With r²SCAN+D3(BJ), we obtain for Sc2VN3 (10-10) [P-3m1] (8.0 Å thick layer) a work function φ of 2.98 eV. With GGA-PBEsol, we obtain for zinc-blende InSb [F-43m] an a-axis lattice constant of 6.523 Å, a mass density of 5.661 g/cm³, a mean nearest-neighbour (NN) spacing of 2.825 Å and an average distance from Sb to its 4 nearest neighbors of 2.825 Å. In the lab, InSb (F-43m) shows a = 6.479 Å (zincblende) and a density of 5.789 g/cm³ (zinc blende). With GGA-PBEsol, we obtain for CoNiCu (11-20) [P3m1] (6.2 Å thick layer) a mean nearest-neighbour (NN) spacing of 2.369 Å, a film thickness measured between the outermost atomic centers of 4.923 Å and a min. internuclear distance of 2.303 Å. Calculations on MgZn4S5 (11-20) [R3m] (7.8 Å thick layer) with GGA-PBE yield an EA of 3.53 eV. Calculations on hexagonal close-packed ruthenium metal (10-10) (9.3 Å thick layer) with GGA-PBE yield a density of states within about 0.2 eV of the Fermi energy of 1.385 states/eV per atom. With SevenNet-l3i5 (machine-learned potential), we obtain for TiCoNi2Al2 (010) [Amm2] (6.2 Å thick layer) a surface energy σ of 1.58 J/m². With GGA-PBE, we obtain for orthorhombic molybdenum nickel boride (010) (4.5 Å thick layer) (remark: doubtful: it includes the strain energy of another functional's geometry) a surface energy σ of 2.86 J/m². Calculations on a (100)-oriented film of AlCu (thickness ≈ 9 Å, Pt substituted for the outermost Al) with GGA-PBEsol yield a work function φ of 4.56 eV. With r²SCAN, we obtain for CdAl2SO3 [R-3m] a CBM effective mass of 0.30 m_e. With r²SCAN, we obtain for europium incorporated on the strontium sublattice (Eu_Sr) in SrHfP2 [R-3m] (site fraction 1/7) a density of states within about 0.4 eV of the Fermi energy of 0.252 states/eV per atom, a spin polarisation in the vicinity of the Fermi level of 51.14 %, a total spin moment per cell of 6.786 μ_B and a largest single-site spin moment (m_max) of 6.659 μ_B. With r²SCAN, we obtain for Nb substituting for Ti in TiSnSe4 [P-3m1] (under +1% of biaxial strain in the (0001) plane, 1 in 4) a density of states within about 0.4 eV of the Fermi energy of 0.249 states/eV per atom. With LDA, we obtain for Ti2NbN3 (110) [I4/mmm] (6.4 Å thick layer) a work function φ of 3.09 eV. With GGA-PBE, we obtain for Hf2ZrTiO8 [P-42m] (remark: doubtful: the cell and its end members may not have kept one structure) an energy relative to the composition-weighted average of HfZrO4 and HfTiO4 in their Pban forms of -7.548 meV atom⁻¹. With GGA-PBE, we obtain for Al3GaO6 [R3] (remark: doubtful: it includes the strain energy of another functional's geometry) a heat of formation of -2.67 eV per atom. With GGA-PBEsol, we obtain for tin incorporated on the gallium sublattice (Sn_Ga) in GaAl4N5 [R3m] (site fraction 1/4) an a-axis lattice constant of 3.130 Å, a c-axis lattice parameter of 38.44 Å, an average nearest-neighbor distance at the 4-coordinate dopant site of 2.068 Å and a ΔV_atom/V_atom of 1.995 %. With GGA-PBE, we obtain for antimony incorporated on the tin sublattice (Sb_Sn) (next to 5 S and 1 Se) in Sn2S3Se [Ima2] (site fraction 1/8) an a-axis lattice constant of 7.614 Å, a unit-cell parameter b of 10.65 Å, a c-axis lattice parameter of 7.519 Å, an average nearest-neighbor distance at the 6-coordinate dopant site of 2.687 Å and a ΔV_atom/V_atom of 0.228 %. Calculations on SnSiO4 [Cmmm] with LDA yield a calculated Eg^dir of 2.162 eV. Calculations on silver incorporated on the chromium sublattice (Ag_Cr) in a sheet of CrSiTe3 (chromium silicon telluride) (site fraction 1/6) with GGA-PBEsol (remark: doubtful: the moment doesn't fit the electron count, so bands are partly filled on this k-mesh) yield a total spin moment per cell of 14.5 μ_B and a largest single-site spin moment (m_max) of 2.997 μ_B. Calculations on WSBr [F-43m] with GGA-PBE yield an a-axis lattice constant of 10.06 Å, a mass density of 7.728 g/cm³, a mean nearest-neighbour (NN) spacing of 2.508 Å and a min. internuclear distance of 2.370 Å. Calculations on carbon incorporated on the nitrogen sublattice (C_N) (3-fold site) in GaB2N3 [Imm2] (site fraction 1/15) with r²SCAN yield an a-axis lattice constant of 2.723 Å, a unit-cell parameter b of 8.278 Å, a c-axis lattice parameter of 4.004 Å, an average nearest-neighbor distance at the 3-coordinate dopant site of 1.626 Å and a ΔV_atom/V_atom of 0.834 %. With SCAN, we obtain for a (010)-oriented film of WMoSi4 (approximately 8 Å in thickness, {001}-oriented with respect to the parent tetragonal axes) a calculated energy gap of 0.00 eV. With GGA-PBEsol, we obtain for a (001)-oriented surface of CdSb (cadmium antimonide) [Pbca] (8.5 Å thick layer) a surface energy σ of 0.32 J/m². Calculations on Ga3P2Sb (11-20) [P3m1] (8.0 Å thick layer) with GGA-PBEsol yield an EA of 4.12 eV. Calculations on CoAg (11-20) [P-6m2] (9.5 Å thick layer) with GGA-PBE yield a work function φ of 4.22 eV. With PBE+D3(BJ), we obtain for an isolated sheet of SnPtSe4 [C2/m] (2 layers thick) an ionization energy of 5.33 eV. With GGA-PBEsol, we obtain for a neutral titanium vacancy (V_Ti) (site 1 of 3) in Ba2SrTi3O9 [P4mm] (periodic cell with 30 atoms) (remark: doubtful) a total spin moment per cell of 0.026 μ_B and a largest single-site spin moment (m_max) of 0.023 μ_B. With GGA-PBE, we obtain for arsenic incorporated on the carbon sublattice (As_C) (site 1 of 2) in Si3C2Ge [P21] (site fraction 1/8) an energy of substitution of 1.68 eV. With PBE+D3(BJ), we obtain for an isolated sheet of Bi2In2As3Br3 [Cm] (2 layers thick) a calculated energy gap of 0.00 eV. Calculations on the (11-20) surface of Sn2SeTe [R-3m] (4.3 Å film) with LDA yield an EA of 4.03 eV. With GGA-PBEsol, we obtain for the (010) surface of InAl2As2Sb [Imm2] (4.2 Å film) an ionization energy of 4.76 eV. With LDA, we obtain for neutral antisite selenium on the sulfur sublattice (Se_S) (site 2 of 3) in Sn4S5Se3 [R3m] (periodic cell with 24 atoms) a mean radial displacement of the defect's first coordination shell (positive outward) of 0.008 Å and a maximum host-atom displacement Δr_max of 0.009 Å. With GGA-PBEsol, we obtain for Al3GaSb3As [R3m] a G_Hill of 31.47 GPa, a Young's modulus (Voigt–Reuss–Hill average) of 79.74 GPa, a maximum phonon frequency at Γ (simulation cell) of 338.2 cm-1 and an energy relative to the composition-weighted average of Al3GaSb4 and Al3GaAs4 in their P-43m forms of 22.54 meV atom⁻¹.